DFT results

compound & symmetry & method & mean distance from the Si site to its 6 nearest neighbours [Å] \\
\hline
magnesium orthosilicate (Mg2SiO4) & C2/m, No. 12 & DFT (r2SCAN) & 1.838 \\
ZrW2MoSi4 & C2/m & DFT (r2SCAN) & 2.568 \\